DFT results

Calculations on Ti6TaRh5 intermetallic [Immm] with DFT-r2SCAN yield an average QTAIM atomic volume of Ti of 9.8 Å³, an average QTAIM atomic volume of Ta of 19.4 Å³ and an average QTAIM atomic volume of Rh of 20.4 Å³.